Calculated properties

HfW2O8 in No. 164 by r²SCAN+rVV10 (remark: without LO-TO splitting) → highest optical phonon frequency at Γ 1059 1/cm
LaGeSbO6 in No. 149 by DFT-r2SCAN → gravimetric heat capacity at constant volume (298 K) 0.387 kJ/(kg K)
CsNaHfO3 in No. 63 by DFT-r2SCAN → single-axis rms displacement u_rms (Cs, 298 K) 0.121 Å, single-axis rms displacement u_rms (Na, 298 K) 0.114 Å, single-axis rms displacement u_rms (Hf, 298 K) 0.080 Å, single-axis rms displacement u_rms (O, 298 K) 0.107 Å
Ba3SiO5 in No. 215, hole transport by r²SCAN+SOC → thermoelectric power (TEP) at 900 K with doping of 1e+18 per cubic centimetre 851 uV/K, thermoelectric power (TEP) at 900 K with doping of 1e+19 per cubic centimetre 653 uV/K, thermoelectric power (TEP) at 900 K with doping of 1e+20 per cubic centimetre 454 uV/K, thermoelectric power (TEP) at 900 K with doping of 1e+21 per cubic centimetre 254 uV/K